Computed values

Mg$_3$PtPd$_2$ (P4/mmm)
functional: PBEsol
volume: 15.4 A^3/atom

Ta3AlC2 (P63/mmc), at 8 GPa
functional: r2SCAN
ΔV/V: -3.117 %

RhCu$_3$ (I4/mmm)
functional: HSE12s
average DOS within approximately ±0.2 eV of the Fermi level: 0.211 states/eV per atom
average Fermi velocity: 3.663 10⁵ m/s

Sr$_3$STe$_2$ (P$\bar{3}$m1)
functional: LDA
ΔH$_f$: -1.94 eV per atom

Ir$_3$PtSi$_4$ (P4/mmm)
functional: PET-OMAD-S (machine-learned potential)
bulk modulus: 241 GPa

Cs$_2$K$_2$Mg$_4$Bi$_3$Sb (I4mm)
functional: HSE06
theoretical density: 4.505 g cm⁻³
average nearest-neighbour interatomic distance: 3.220 Å
lattice constant a: 6.982 Å
length of lattice vector c: 18.00 Å
average Bi-site bond length (4 nearest neighbors): 3.007 Å

Ba$_2$V$_3$O$_9$ (P2$_1$), -0.5% biaxial strain in the (001) plane
functional: HSE06
highest spin magnetic moment among all atomic sites: 0.780 Bohr magnetons
strain energy: 0.270 meV/atom
avg. in-plane stress (+ = tension): -0.570 GPa

HfTiSn$_2$C$_4$ (P3m1), -1% biaxial strain in the (11-20) plane
functional: GW (G0W0 from r2SCAN)
calculated bandgap: 1.76 eV

LaCuS$_2$ (P3m1)
functional: MACE-MPA-0 (machine-learned potential)
lowest q = 0 optical phonon frequency ν$_{opt}$ (minus sign if imaginary): 54.72 cm⁻¹

ZrNbV$_4$ (F$\bar{4}$3m), -0.5% uniaxial strain along [111]
functional: r2SCAN
average DOS within approximately ±0.2 eV of the Fermi level: 1.812 states/eV per atom
strain energy: -0.016 meV/atom
stress along the uniaxial loading direction (positive for tension): 0.036 GPa

CsTl$_2$I$_3$ (P$\bar{3}$m1)
functional: RPA@r2SCAN
ΔH$_f$: -1.21 eV per atom

Sr$_3$PdAs$_4$ (Immm)
functional: PBEsol
lowest q = 0 optical phonon frequency ν$_{opt}$ (minus sign if imaginary): 53.27 cm⁻¹